DFT results

With r2SCAN+rVV10//rev-vdW-DF2, we obtain for the reaction Rh(MeCp)(chd)* + O* → Rh(cyclo[C(CH2)CHCHCHCH])(chd)* + OH* on Rh(111) (chd: 1,3-cyclohexadiene) (remark: the same calculation in rev-vdW-DF2 missed its lab check; the slab's lower magnetic state isn't used) an activation barrier from the separately adsorbed reactants of 1.11 eV.
Calculations on the step in which adsorbed CH2CHCHCH2O and adsorbed O react to give adsorbed CH2CHCCH2O and adsorbed OH on Ru(10-11) with r2SCAN+rVV10//rev-vdW-DF2 (remark: the same calculation in rev-vdW-DF2 missed its lab check) yield an activation barrier from the separately adsorbed reactants of 1.32 eV.